Computed values

| Formula | System | Functional | Remark | Result |
|---|---|---|---|---|
| otherwise H-terminated 4H-SiC(0001) | reaction H(g) + CH3* → CH4(g) (abstraction by a radical) at a surface Si atom, H bonded to a neighbouring Si, A = 0.98 nm² per cell | r²SCAN+rVV10 | this method missed its lab check on barriers | activation barrier (from the adsorbed state) 0.85 eV; transition-state energy (relative to the separated reactants) 0.82 eV; reverse barrier (from the adsorbed products) 1.85 eV |
| clean InN(10-10) | reaction Ga (adatom) + In (top layer) → Ga (top layer) + In (adatom) (an adatom's exchange into the top layer), 1.61 nm² cell | rev-vdW-DF2//r²SCAN+rVV10 | not checked against measurements | activation barrier 1.19 eV; reverse barrier 2.10 eV |
| bare Mo(110) slab | reaction RuO4 → Ru* + O* + O* + O* + O*, A = 1.12 nm² per cell | rev-vdW-DF2//r²SCAN+rVV10 | r2SCAN+rVV10 missed its lab check on barriers | activation barrier (from the adsorbed state) 2.64 eV; transition-state energy (relative to the separated reactants) -5.47 eV |
| H-passivated GaN(0001), except at the reaction site | reaction SiH2(g) + NH2* → NH(SiH3)* (insertion in a surface bond) at a surface Ga atom, three-quarters of the surface atoms H-terminated, an adjacent Ga among them, A = 1.05 nm² per cell | HSE06-D3(BJ)//r²SCAN+rVV10 | not checked against measurements; a higher saddle may lie on the way; the surface rearranged as it relaxed | activation barrier (from the adsorbed state) 3.47 eV; reverse barrier 2.72 eV |